{"formula": "Pca2_1 ZrO₂ (111) slab in vacuum (5 cation layers)", "case": "P ∥ c, 2 H₂O(ads) per face and 1 H⁺ transferred (+ face → − face) per 46 Å² cell", "xc": "r²SCAN+rVV10", "remark": "not checked against measurements; sensitive to the arrangement of H", "E_vac(P+ face) − E_vac(P− face) [eV]": -0.48, "ionisation energy change ΔIE from the bare film (bulk band-edge reference, two-face average) [eV]": -1.10}
{"formula": "Pca2_1 Hf₀.₅Zr₀.₅O₂ (111) slab in vacuum (5 cation layers)", "case": "polarization along the c axis, alternating Hf/Zr layers, coverage of 6 H₂O per 45 Å² on each surface", "xc": "LDA on r²SCAN+rVV10 geometries", "remark": "not checked against measurements; some molecules are loosely bound and turn easily; sensitive to the arrangement of H", "E_vac(P+ face) − E_vac(P− face) [eV]": -2.57}
{"formula": "Pca2_1 HfO₂ (101) slab in vacuum (12 cation layers)", "case": "P ∥ c, 3 H₂O(ads) per face and 1 H⁺ transferred (+ face → − face) per 36 Å² cell", "xc": "LDA on r²SCAN+rVV10 geometries", "remark": "not checked against measurements; some molecules are loosely bound and turn easily; sensitive to the arrangement of H", "E_vac(P+ face) − E_vac(P− face) [eV]": 0.98}